DFT results

the reaction RhCl(PF3)2* → RhCl(PF3)* + PF3* on Rh(111) precovered with 3.8 NH per nm², 1.57 nm² cell by harmonic transition-state theory on optB88-vdW//rev-vdW-DF2 (remark: the same calculation in rev-vdW-DF2 missed its lab check on clean surfaces' barriers; may be too fast, as any rise to the separated fragments isn't counted) -> log₁₀ of the reaction probability per gas-surface collision at 300 °C, without blocking by the layer 0.0
amorphous In-Ga oxide (In:Ga = 2:1), O atom (bonded to 3 In and 1 Ga at 1.90 to 2.45 Å), defect-free, quenched sample 2 by HSE06 on r²SCAN geometries (remark: such values missed their lab check; a learned potential made the glass) -> C_Q(¹⁷O) 1.59 MHz
thermal ALD of CoSi2 on Si-terminated CoSi2(111) from Co(EtCp)2, then Si3H8, doses: 10 Pa for 2 s then 100 Pa for 10 s, with 5 s purges by a mean-field microkinetic model on r²SCAN+rVV10//rev-vdW-DF2 (worse than guessing on published processes) (remark: this model missed its lab check; growth from the precursor alone may be false; the model has no sink for the precursor's carbon, so any that stays limits growth; no growth of CoSi2, with solid C favoured; that may be false, as this functional puts deposition too far uphill) -> net Co gain per ALD cycle at a substrate temperature of 300 °C 0.00 atoms/nm², net Si gain per ALD cycle at a substrate temperature of 300 °C 0.00 atoms/nm², net Co gain per ALD cycle at a substrate temperature of 400 °C 0.00 atoms/nm², net Si gain per ALD cycle at a substrate temperature of 400 °C 0.00 atoms/nm²
MgO in Fm-3m, K on Mg's site, charge -1, no free-carrier scattering, 1e20 defects/cm³ by PBEsol (partly with r²SCAN force constants) + T-matrix and Boltzmann transport (remark: the same calculation in r2SCAN missed its lab check on dopants that give free carriers; the defect's scattering is probably a little low) -> lattice thermal conductivity at room temperature with a boundary scattering length of 20 nm 16.7 W/mK, lattice thermal conductivity at room temperature with a boundary scattering length of 100 nm 26.1 W/mK, lattice thermal conductivity at room temperature with a boundary scattering length of 1000 nm 34.9 W/mK